Simulation summary

We ran r2SCAN+rVV10 on a (0001) slab in vacuum with 6 cation layers cleaved from bulk wurtzite ZnO (space group P6_3mc) (2×2 supercell, 4 NH2⁻ adsorbed on the positive surface and as many H⁺ on the negative surface per 36 Å² cell) (remark: not checked against measurements; includes the effect of the field from its faces' net charge) and found that its excess normal force per unit width per face along the 6.46 Å cell edge (positive in tension) is 0.91 N/m, its excess in-plane normal force per unit width per face perpendicular to the 6.46 Å cell edge (positive in tension) is 1.02 N/m and its abs. excess shear stress (per face, along the 6.46 Å cell axis) is 0.01 N/m.